Calculated properties

| compound | space group | system | functional | remark | result |
|---|---|---|---|---|---|
| ZnCd6S7 | R3 | neutral Cd vacancy (V_Cd) (site 2 of 2), 28-atom cell | DFT-PBEsol | - | average outward displacement of the defect's nearest neighbors -0.123 Å; max. displacement of host atoms 0.182 Å |
| zinc silicon nitride (ZnSiN2) | R3m | neutral N vacancy (V_N) (next to 3 Si and 1 Zn), under -1.2% of biaxial strain in the (0001) plane (on the ordered crystal's own axes), 28-atom cell | DFT-PBEsol | - | average outward displacement of the defect's nearest neighbors -0.061 Å; max. displacement of host atoms 0.242 Å |
| Ge2SeTe | Cm | neutral Te-on-Se antisite (Te_Se) (site 2 of 3), 36-atom cell | DFT-r2SCAN | - | average outward displacement of the defect's nearest neighbors 0.061 Å; max. displacement of host atoms 0.127 Å |
| Ge3Si4 | P1 | neutral Si vacancy (site 2 of 8), 28-atom cell | DFT-r2SCAN | - | average outward displacement of the defect's nearest neighbors -0.154 Å; max. displacement of host atoms 0.223 Å |
| Fe4ScY | F-43m | neutral Fe vacancy (V_Fe), 24-atom cell | DFT-PBEsol | - | average outward displacement of the defect's nearest neighbors 0.074 Å; max. displacement of host atoms 0.134 Å |
| CrLiAsBr | P3m1 | neutral As vacancy (V_As), 36-atom cell | DFT-PBE | - | average outward displacement of the defect's nearest neighbors 0.216 Å; max. displacement of host atoms 0.265 Å |
| CuMgO3 | R-3 | neutral O vacancy (V_O), 40-atom cell | DFT-r2SCAN | - | average outward displacement of the defect's nearest neighbors 0.081 Å; max. displacement of host atoms 0.274 Å |
| AlGa2In2As5 | R3m | neutral Al-on-In antisite (Al_In) (site 1 of 2), 40-atom cell | DFT-PBE | - | average outward displacement of the defect's nearest neighbors -0.139 Å; max. displacement of host atoms 0.178 Å |
| GeC | P-6m2 | neutral Ge vacancy, 36-atom cell | DFT-PBEsol | - | average outward displacement of the defect's nearest neighbors 0.226 Å; max. displacement of host atoms 0.226 Å |
| MoWS2Se2 | P-6m2 | neutral Mo vacancy (V_Mo), 24-atom cell | PBE+D3(BJ) | - | average outward displacement of the defect's nearest neighbors -0.090 Å; max. displacement of host atoms 0.091 Å |
| Zn3Mg2O5 | I-4m2 | neutral Mg-on-Zn antisite (Mg_Zn) (site 1 of 2), 50-atom cell | DFT-PBEsol | - | average outward displacement of the defect's nearest neighbors -0.009 Å; max. displacement of host atoms 0.023 Å |
| A15 Mo3Ge | Pm-3n | neutral Mo vacancy, 32-atom cell | DFT (LDA) | - | average outward displacement of the defect's nearest neighbors -0.041 Å; max. displacement of host atoms 0.112 Å |
| Ta2NbN3 | Pmm2 | neutral Ta vacancy (site 3 of 3), 24-atom cell | DFT-PBEsol | - | average outward displacement of the defect's nearest neighbors 0.069 Å; max. displacement of host atoms 0.123 Å |
| InGa2AlS6 | R3 | neutral In-on-Ga antisite (site 1 of 2), 30-atom cell | DFT (LDA) | - | average outward displacement of the defect's nearest neighbors 0.099 Å; max. displacement of host atoms 0.126 Å |
| β-silicon nitride | P6_3/m | neutral N vacancy (V_N) (site 1 of 2), 28-atom cell | DFT-PBEsol | - | average outward displacement of the defect's nearest neighbors -0.102 Å; max. displacement of host atoms 0.201 Å |
| Zr2GeSiO8 | P-4m2 | neutral O vacancy (V_O) (next to 1 Ge and 1 Zr), 24-atom cell | DFT-PBEsol | - | average outward displacement of the defect's nearest neighbors -0.290 Å; max. displacement of host atoms 0.411 Å |
| ZrSiC2 | P3m1 | neutral C vacancy (V_C) (site 3 of 6), 36-atom cell | DFT-PBE | - | average outward displacement of the defect's nearest neighbors 0.141 Å; max. displacement of host atoms 0.203 Å |
| NbTiPb2O6 | P4/mmm | neutral O vacancy (V_O) (next to 2 Nb), 30-atom cell | DFT-PBEsol | - | average outward displacement of the defect's nearest neighbors 0.057 Å; max. displacement of host atoms 0.183 Å |
| Al3ScN4 | Pm-3m | neutral Al vacancy (V_Al), 32-atom cell | DFT-r2SCAN | - | average outward displacement of the defect's nearest neighbors 0.166 Å; max. displacement of host atoms 0.191 Å |
| calcium fluoride (CaF2) | Fm-3m | neutral F vacancy (V_F), 24-atom cell | DFT-PBEsol | - | average outward displacement of the defect's nearest neighbors 0.017 Å; max. displacement of host atoms 0.019 Å |
| normal spinel magnesium indium oxide | - | neutral O vacancy (V_O), 28-atom cell | DFT-r2SCAN | - | average outward displacement of the defect's nearest neighbors 0.011 Å; max. displacement of host atoms 0.272 Å |
| Fe6PtNi | Fm-3m | neutral Fe-on-Pt antisite, 32-atom cell | DFT-PBE | - | average outward displacement of the defect's nearest neighbors -0.037 Å; max. displacement of host atoms 0.037 Å |
| wolframite indium niobate | - | neutral In-on-Nb antisite (In_Nb), 24-atom cell | DFT-r2SCAN | - | average outward displacement of the defect's nearest neighbors 0.132 Å; max. displacement of host atoms 0.180 Å |
| ZnCdTe2 | P3m1 | neutral Te vacancy (V_Te) (next to 1 Cd and 3 Zn), 36-atom cell | DFT-PBEsol | - | average outward displacement of the defect's nearest neighbors -0.052 Å; max. displacement of host atoms 1.156 Å |
| MoWS2Te2 | P3m1 | neutral W-on-S antisite (W_S) (next to 3 Mo), 24-atom cell | rev-vdW-DF2 | - | average outward displacement of the defect's nearest neighbors -0.126 Å; max. displacement of host atoms 0.143 Å |
| AuLiO | Cmme | neutral Li vacancy (V_Li), 24-atom cell | DFT-PBEsol | - | average outward displacement of the defect's nearest neighbors 0.040 Å; max. displacement of host atoms 0.398 Å |
| zinc metasilicate (ZnSiO3) | Cm | neutral Si vacancy (V_Si) (5-fold site), 30-atom cell | DFT-PBEsol | - | average outward displacement of the defect's nearest neighbors 0.255 Å; max. displacement of host atoms 0.427 Å |
| beta-yttrium pyrosilicate | C2/m | neutral O vacancy (V_O) (site 1 of 3), 33-atom cell | DFT-PBEsol | - | average outward displacement of the defect's nearest neighbors -0.044 Å; max. displacement of host atoms 0.631 Å |
| SnSi2 | Cm | neutral Si vacancy (V_Si) (next to 1 Si and 3 Sn), 30-atom cell | DFT-PBE | - | average outward displacement of the defect's nearest neighbors -0.261 Å; max. displacement of host atoms 0.439 Å |
| ZrHfSc4O10 | Pm | neutral O vacancy (V_O) (next to 2 Sc and 1 Zr), 32-atom cell | DFT-PBEsol | - | average outward displacement of the defect's nearest neighbors 0.023 Å; max. displacement of host atoms 0.107 Å |
| γ-CuTi | - | neutral Ti-on-Cu antisite (Ti_Cu), 32-atom cell | DFT-PBE | doubtful: the result may have an error that comes from the set-up or the analysis | average outward displacement of the defect's nearest neighbors 0.051 Å |
| ZnMg3O4 | Pmm2 | neutral O vacancy (V_O) (site 1 of 4), under +0.75% of biaxial strain in the (010) plane ({0001} on the underlying hexagonal axes), 32-atom cell | DFT-PBEsol | - | average outward displacement of the defect's nearest neighbors -0.019 Å; max. displacement of host atoms 0.123 Å |